- TiNbTc (P3m1): r2SCAN volume per atom 16.1 Å3/atom
- Ti5CN3 (No. 1): r2SCAN ΔE_f -1.61 eV per atom
- CuBe2GaSe4 (No. 121): r2SCAN volumetric mass density 5.00 g/cm^3, formation energy with respect to competing phases 26 meV/atom, atomisation energy per atom 3.79 eV per atom
- zincblende zinc polonide, hydrogen in an interstitial position: r2SCAN+rVV10 H binding energy (one added atom) -1.78 eV, ΔV on adding one H atom 17.9 Å³, change in total cell magnetisation on addition of one hydrogen atom 0.00 μ_B
- CdIn10SnTe12Se6 (No. 1): r2SCAN+rVV10 net magnetic moment μ 0.00 μB per atom
- Pt8Si3S (P4/nmm), (001) surface: the study of adsorption in HSE06+D4 (starting from r2SCAN's structures) hydrogen adsorption energy E_ads at the HSE06-D4 level -0.59 eV, sulfur adsorption energy E_ads at the HSE06-D4 level -0.38 eV, difference in adsorption energies ΔE_ads(H) − ΔE_ads(S) from D4-corrected HSE06 -0.21 eV
- V2Pd2N (No. 166): r2SCAN net magnetic moment μ 0.00 μB per atom
- LiGeB6 (No. 64), hydrogen in an interstitial position: r2SCAN+rVV10, against HSE06's band edges donor ionization energy ΔE_D from the conduction band edge 0.65 eV, acceptor transition level relative to the valence band maximum 1.94 eV, trap depth of the deepest defect level, relative to the nearest band edge 0.65 eV, ΔE_form(H_i, q = +1) at the VBM 0.52 eV
- Ga6ThTe8 (P63/mmc): r2SCAN+D4 calculated smallest direct band-gap energy E_g,dir 0.89 eV
- LiMgCuAl (No. 216), (110)-oriented surface: r2SCAN surface energy per unit area 1.05 J m-2
- Mg23RuMo8O48 (No. 1): HSE06 calculated electronic band gap 2.33 eV
- CdAlSbSe (No. 160), neutral selenium vacancy defect, Se-rich: r2SCAN+rVV10 ΔE_f 3.37 eV
- Cu3Sn2Ta2O12 (Pn-3), (100) surface: r2SCAN+U surface energy per unit area 1.37 J m-2
- B1 magnesium telluride: r2SCAN+rVV10 volumetric mass density 4.85 g/cm^3, formation energy with respect to competing phases 36 meV/atom, atomisation energy per atom 3.15 eV per atom; vs observed: MgTe (phase not stated): cohesive energy = 571 kJ/mol (heats of formation); MgTe (wurtzite, P63mc): density = 3.86 g/cm³ (calculated (X-ray) density)
- GeSi11C12 (P3m1): r2SCAN+rVV10 shear modulus G 199 GPa, Young's modulus 462 GPa
- CsRb2VSe3S (No. 62), (010)-oriented surface, slab: large: the study of adsorption in HSE06+D4 (starting from r2SCAN+rVV10's structures) hydrogen adsorption energy E_ads at the HSE06-D4 level 0.17 eV
- YBi2ScO8 (No. 5): r2SCAN+rVV10 shear modulus G 59 GPa, Young's modulus 155 GPa
- Co3ZnB2 (No. 191), (11-21)-oriented surface, spin-restricted: r2SCAN E_vac − E_F 5.11 eV
- Ho2LuRu2Si3 (No. 63): r2SCAN K_0 120 GPa
- CsAg2I3 (Pnma): r2SCAN+rVV10 donor level depth E_C − E_D (hydrogenic model) 93.8 meV, hydrogenic donor radius 10.7 Å, static relative permittivity ε_r screening a point charge 7.9
- ordered Mg0.8Zn0.2Se (No. 160): the study of doping limits (r2SCAN+rVV10, against HSE06's band edges) n-type Fermi-level limit below E_C -0.16 eV
- Zr6SiSb2 (No. 174), oxygen in an interstitial position: r2SCAN O binding energy (one added atom) 4.33 eV, ΔV on adding one O atom 7.1 Å³, change in total cell magnetisation on addition of one oxygen atom 0.00 μ_B
- SnGe3O8 (P-421m), (101) surface: r2SCAN IP 8.22 eV
- LiGe6(BF4)N6F6 (No. 147), (0001)-oriented surface, atoms: as cut: r2SCAN+rVV10 semilocal ionisation potential IP = E_vac − E_V 10.59 eV, χ (semilocal DFT) 9.69 eV
- TeO3 (tellurium trioxide) (No. 62): r2SCAN+rVV10 volumetric mass density 6.30 g/cm^3, formation energy with respect to competing phases 21 meV/atom, atomisation energy per atom 3.75 eV per atom; vs observed: TeO3 (α): density = 5.08 g/cm³
- Cs4Rb2C32Te9 (No. 25): r2SCAN+rVV10 elongation of the Wulff shape 1.05, degree of flatness of the equilibrium particle shape 9.62, largest {hkl} Wulff area fraction 82 %, area-weighted mean surface energy from the Wulff construction 0.35 J m-2, sphericity Ψ of the equilibrium particle shape 0.45
- cubic hafnium(IV) nitride, (100)-oriented surface: PBEsol (remark: may be polar) surface energy per unit area 2.22 J m-2
- LiGaSe2 (Pna21): r2SCAN+rVV10 ΔE_f -1.04 eV per atom
- hcp xenon: rev-vdW-DF2 net magnetic moment μ 0.00 μB per atom
- CuZnTeI (No. 160): r2SCAN+rVV10 volumetric mass density 5.76 g/cm^3, formation energy with respect to competing phases 66 meV/atom, atomisation energy per atom 2.79 eV per atom
- LiInI3 (No. 148): optB88-vdW volumetric mass density 4.56 g/cm^3, formation energy with respect to competing phases 66 meV/atom
- Li3Zn4NbS8 (P2), (100) surface: r2SCAN surface energy per unit area 0.52 J m-2